Formula	Symmetry	System	Functional	Result
Cd2LaInSi	I4mm	cell parameters taken from Mg2LaInSi	M06-SX	calculated band gap Eg 0.00 eV
KSbSeTe	R3m	-	HSE06 hybrid DFT	average volume per atom 32.3 Å^3/atom
SrCaHf2O6	Pmn2_1	-	DFT (PBEsol)	formation energy -3.51 eV atom⁻¹
MgZn3Hg2S2Se4	Cm	-	GLLB-SC	average electron effective mass 0.12 m_0